First-principles data

HSE06 hybrid DFT run on β-silicon nitride, N-site Ge (Ge_N), charge +2, spin 1/2, on the N site with 3 Si at a mean 1.73 Å, about C1 symmetry, nucleus: Si with 3 N at 1.68 to 1.70 Å and 1 Ge at 2.35 Å, 2.35 Å from the atom with the most spin (remark: this charge is never the stable one; the isotropic part lacks core polarization) finished: A_iso(²⁹Si) = -58.5 MHz, A_dip(²⁹Si) (A∥ = A_iso + 2A_dip) = -17.9 MHz
DD-PBE0 on HSE06 geometries run on diamond cubic Si [Fd-3m], interstitial H next to interstitial O, charge 0, spin 1/2, about Cs symmetry, nucleus: Si with 4 Si at 2.35 to 2.36 Å, 5.68 Å from the atom with the most spin, mean of 2 alike (remark: this charge is never the stable one; probably depends on the cell's size; the isotropic part lacks core polarization) finished: A_iso(²⁹Si) = -33.9 MHz, A_dip(²⁹Si) (A∥ = A_iso + 2A_dip) = -1.25 MHz
DD-PBE0 on HSE06 geometries run on alpha-quartz silica, As-C pair (As_Si–C_Si), charge 0, spin 1/2, about C1 symmetry, nucleus: Si with 4 O at 1.61 to 1.62 Å, 3.18 Å from the atom with the most spin (remark: this charge is never the stable one; the isotropic part lacks core polarization) finished: A_iso(²⁹Si) = -1.90 MHz, A_dip(²⁹Si) (A∥ = A_iso + 2A_dip) = -1.95 MHz
PBEsol on HSE06 geometries run on 4H-silicon carbide [P6₃mc], F-O pair (Fᵢ–Oᵢ), 4H polytype, charge 0, spin 1/2, about Cs symmetry, nucleus: Si with 4 C at 1.88 to 1.91 Å, 4.6 Å from the atom with the most spin (remark: this charge is never the stable one; the isotropic part lacks core polarization) finished: A_iso(²⁹Si) = -27.6 MHz, A_dip(²⁹Si) (A∥ = A_iso + 2A_dip) = -5.08 MHz
HSE06 hybrid DFT run on Si₂N₂O (disilicon dinitride oxide) [Cmc2₁], N-vacancy pair (N_O–V_O), charge +2, spin 1/2, about Cs symmetry, nucleus: Si with 1 O at 1.62 Å and 3 N at 1.71 to 1.73 Å, 3.88 Å from the atom with the most spin, mean of 2 alike (remark: the isotropic part lacks core polarization) finished: A_iso(²⁹Si) = 1.36 MHz, A_dip(²⁹Si) (A∥ = A_iso + 2A_dip) = -0.30 MHz